DFT results

| Crystal | Symmetry | System | Theory | Remark | Result |
|---|---|---|---|---|---|
| ordered Sn0.5Ge0.5 (0001) surface | R-3m | 14.3 Å film with H-terminated surfaces | LDA | - | electronic density of states near the Fermi level (within about 0.2 eV) 0.030 states/eV per atom |
| Mo2TaW2 | C2/m | - | LDA | - | electronic density of states near the Fermi level (within about 0.2 eV) 0.447 states/eV per atom |
| Ba4Sr | I4/m | (100) surface, 10.8 Å film | PBE | - | electronic density of states near the Fermi level (within about 0.2 eV) 0.861 states/eV per atom |
| Th2Al | I4/mcm | (101) surface, 11.2 Å film | r2SCAN | - | electronic density of states near the Fermi level (within about 0.2 eV) 1.189 states/eV per atom |
| FeSb2 | Pnnm | (001) surface, 6.2 Å film | LDA | doubtful | electronic density of states near the Fermi level (within about 0.2 eV) 0.959 states/eV per atom |
| B2 CoFe | Pm-3m | (110) surface, 6.0 Å film | revPBE | - | electronic density of states near the Fermi level (within about 0.2 eV) 0.741 states/eV per atom; degree of spin polarisation around EF -59.79 %; maximum site-projected spin moment 2.918 μB |
| NbSSe | P-3m1 | sheet, 4 layers | PBEsol | - | electronic density of states near the Fermi level (within about 0.2 eV) 0.863 states/eV per atom |
| B2CoFe (100) surface | Pmn21 | d_slab = 6.0 Å | WC | - | electronic density of states near the Fermi level (within about 0.2 eV) 0.655 states/eV per atom; degree of spin polarisation around EF -44.78 %; maximum site-projected spin moment 2.121 μB |
| ordered Si1.5Ge0.5C (100) surface | I-4m2 | d_slab = 4.9 Å | PBEsol | - | electronic density of states near the Fermi level (within about 0.2 eV) 0.329 states/eV per atom |
| CHf2N2Ti (010) surface | Imm2 | d_slab = 11.3 Å | PBE | - | electronic density of states near the Fermi level (within about 0.2 eV) 0.364 states/eV per atom |
| titanium monosilicide | - | (010)-oriented slab, ≈10-Å-thick layer | LDA | - | electronic density of states near the Fermi level (within about 0.2 eV) 0.702 states/eV per atom |
| CGe2Sn3 | P3m1 | - | r2SCAN | doubtful | electronic density of states near the Fermi level (within about 0.2 eV) 0.096 states/eV per atom |
| CNTi2 (10-10) surface | R-3m | d_slab = 4.3 Å | PBEsol | - | electronic density of states near the Fermi level (within about 0.2 eV) 0.564 states/eV per atom |
| W | Im-3m | - | revPBE | - | electronic density of states near the Fermi level (within about 0.2 eV) 0.445 states/eV per atom; mean magnitude of the group velocity on the Fermi surface 7.858 10⁵ m/s |
| L1₂-ordered AgPt3 (111) surface | - | d_slab = 9.1 Å | WC | - | electronic density of states near the Fermi level (within about 0.2 eV) 0.857 states/eV per atom |
| Ge3La3Sc | P-6m2 | - | vdW-DF2 | doubtful | electronic density of states near the Fermi level (within about 0.2 eV) 0.295 states/eV per atom |
| LiRuGa2 | Fm-3m | (110) surface, 6.4 Å film | optB88-vdW | - | electronic density of states near the Fermi level (within about 0.2 eV) 0.485 states/eV per atom |
| PdSn4 | Ccce | - | LDA | doubtful | electronic density of states near the Fermi level (within about 0.2 eV) 0.331 states/eV per atom |
| L12 Ga3Lu (111) surface | - | d_slab = 9.6 Å | PBEsol | doubtful | electronic density of states near the Fermi level (within about 0.2 eV) 0.412 states/eV per atom |
| HfNbS4 | P2/m | - | PBEsol | - | electronic density of states near the Fermi level (within about 0.2 eV) 0.376 states/eV per atom |
| CaGeSi | R3m | - | PBE | - | electronic density of states near the Fermi level (within about 0.2 eV) 0.193 states/eV per atom; mean magnitude of the group velocity on the Fermi surface 4.263 10⁵ m/s |
| VW2 | - | (001) film, about 13 Å thick ({110} on the underlying cubic axes), with Cr for the outermost W | LDA | - | electronic density of states near the Fermi level (within about 0.2 eV) 0.877 states/eV per atom |
| Ga4Pt (110) surface | Ccce | d_slab = 5.0 Å | r2SCAN | doubtful | electronic density of states near the Fermi level (within about 0.2 eV) 0.353 states/eV per atom |
| Pd | Fm-3m | (001) surface, 13.7 Å film | r2SCAN+SOC | - | electronic density of states near the Fermi level (within about 0.2 eV) 1.983 states/eV per atom |
| B11 AgTi | - | - | r2SCAN | - | electronic density of states near the Fermi level (within about 0.2 eV) 0.383 states/eV per atom; mean magnitude of the group velocity on the Fermi surface 4.662 10⁵ m/s |
| Ni2PdSb4 (001) surface | C2/m | d_slab = 15.9 Å | PBEsol | - | electronic density of states near the Fermi level (within about 0.2 eV) 0.516 states/eV per atom |
| CrMnTe2 (11-20) surface | R3m | d_slab = 8.9 Å | PBEsol | - | electronic density of states near the Fermi level (within about 0.2 eV) 0.627 states/eV per atom; degree of spin polarisation around EF 10.59 %; maximum site-projected spin moment 4.735 μB |
| C2NbSiTa2 | I4mm | - | PBE | - | electronic density of states near the Fermi level (within about 0.2 eV) 0.281 states/eV per atom |
| ordered Hf0.5Zr0.5Se1.5Te0.5 | Pm | - | PBE | doubtful | electronic density of states near the Fermi level (within about 0.2 eV) 0.143 states/eV per atom |
| AlSiY (110) surface | Cmcm | d_slab = 7.4 Å | PBEsol | - | electronic density of states near the Fermi level (within about 0.2 eV) 0.577 states/eV per atom |
| Cu2PbS4Zn (100) surface | I-4 | d_slab = 11.1 Å | revPBE+D3(BJ) | - | electronic density of states near the Fermi level (within about 0.2 eV) 0.504 states/eV per atom |
| rocksalt niobium monocarbide (001) surface | Fm-3m | d_slab = 13.4 Å | LDA | - | electronic density of states near the Fermi level (within about 0.2 eV) 0.345 states/eV per atom |